Crystal, Space group, Theory, λ_dip (reflectance) [nm], Reflectivity at the dip wavelength [%]
GaMgY, #189, r2SCAN, 410, 52
CaPd₆Y, #187, r2SCAN, 650, 44
Nb₄Ta₃W, #123, r2SCAN, 600, 50
SnTe2, P21/m, r²SCAN+rVV10, 400, 53
InY₂Zn₇, #115, r2SCAN, 580, 45
Y2B3C2, Cmmm, r2SCAN, 500, 29
CuGa₂Sr, #63, r2SCAN, 530, 46
Au₃Ca₂Ge₂In₄, #65, r2SCAN, 600, 54
MgSc₂Y, #99, r2SCAN, 670, 50
N₂SbTh₂, #139, r2SCAN, 660, 15
samarium tritelluride (SmTe₃), #63, r²SCAN+rVV10, 480, 27
BGa₂Mg₃Rh₃, #189, r2SCAN, 450, 49